Calculated properties

[r2SCAN on HSE06 geometries] monoclinic HfO2, Al_Hf-N_O, charge -1, spin 1/2, on the O site with 3 Hf at a mean 2.08 Å, about C1 symmetry, nucleus: Hf with 6 O at 2.03 to 2.28 Å and 1 N at 2.17 Å, 2.17 Å from the atom with the most spin (remark: this charge is never the stable one; the isotropic part lacks core polarization): isotropic component of the ¹⁷⁷Hf hyperfine tensor = -30.6 MHz, ¹⁷⁷Hf dipolar HFC A_dip (A∥ = A_iso + 2A_dip) = 1.05 MHz